O<sub>3</sub> on β-Si<sub>3</sub>N<sub>4</sub>(0001) with 6.0 Si-H and 6.0 NH per nm², 0.67 intact molecules per nm²; r²SCAN+rVV10 (remark: not checked against measurements; the gap nearly closes, so it's sensitive to the cell and method; at best metastable, as a reacted form is lower in r2SCAN+rVV10); adsorption energy, defined as E(adsorbate/surface) − E(surface) − E(free adsorbate) -0.51 eV
cubic yttrium oxide, Ge–O defect pair (Ge<sub>Y</sub>–O<sub>i</sub>), charge +2, C1 symmetry, local vibrational mode: the only one found about its light atoms, mainly a stretch of O-O; DFT (r2SCAN) (remark: its lab check passed, but had no case like this); harmonic wavenumber shift Δν on substituting ¹⁸O for ¹⁶O at the defect's oxygen site -23.7 cm-1; harmonic mode shift Δν upon ¹⁸O labeling of one ¹⁶O site 1.43 Å away from the defect O -24.5 cm-1
polar orthorhombic hafnium oxide [Pca2<sub>1</sub>], Sc–H defect pair (Sc<sub>Hf</sub>–H<sub>i</sub>), ground-state configuration in each charge state; DD-r²SCAN (remark: not checked against measurements); lowest principal value of the force dipole tensor at defect charge q = -2, Fermi level at the top of the valence band (positive when it dilates the crystal) -0.8 eV; intermediate principal value of the elastic dipole tensor (positive = expansive) for charge state -2, Fermi level at the VBM 8.5 eV; largest principal value of the elastic dipole tensor in charge state -2 with the Fermi level at the VBM (positive for lattice expansion) 13.5 eV
N<sub>2</sub>* on cod-precovered Ru(0001) (1.3 cod/nm²), 1.59 nm² cell, cod: 1,5-cyclooctadiene; rev-vdW-DF2 (remark: this method missed its lab check on clean surfaces); energy of adsorption (negative = exothermic) -0.77 eV